Formula  Space group  Case  Theory  Remark  Result
Cd₂Hg₃ZnS₆  P3m1  Cl_S center (site 5 of 6), on 1 of 24 sublattice sites  HSE  -  theoretical widest gap near the Fermi level 0.958 eV; theoretical gap between filled and empty levels 0.000 eV
La6GeSe5  C2/m  (010) surface, 19.3 Å film  HISS  -  density of states within about 0.2 eV of the Fermi level 0.405 states/eV per atom
FeIr₂Rh  I-4m2  (100) facet, 3.8 Å thin film  r²SCAN  -  mean distance to the nearest neighbour 2.481 Å; distance between the film's outermost nuclei 2.312 Å; shortest distance between two atoms 2.444 Å
BaZnCr₂O₈  R-3  Ba_Zn× center, 48-site supercell  r²SCAN  -  mean outward shift of the defect site's first shell of neighbours 0.441 Å; largest shift of a host atom 0.464 Å
Sc₂Rh₄ZnGa  P4/mmm  Rh_Sc× center (site 1 of 2), 32-atom cell, μi = μi(pure element)  HSE  doubtful: it includes the strain energy of another functional's geometry  formation energy 3.24 eV
BaRh₂Zn₂  I4/mmm  Cs_Ba center, on 1 of 5 sublattice sites  optB88-vdW  doubtful: it includes the strain energy of another functional's geometry  substitution energy 2.65 eV
Mg₃Y₃Zn₂Al  P-62m  (10-10) facet, 19.7 Å thin film  r²SCAN  -  mean distance to the nearest neighbour 2.907 Å; distance between the film's outermost nuclei 18.47 Å; shortest distance between two atoms 2.801 Å
Ca₃Mg₂Al  Cmmm  V_Ca× center (next to 3 Al, 6 Ca and 5 Mg), 36-site supercell  HISS  -  density of states within about 0.4 eV of the Fermi level 0.569 states/eV per atom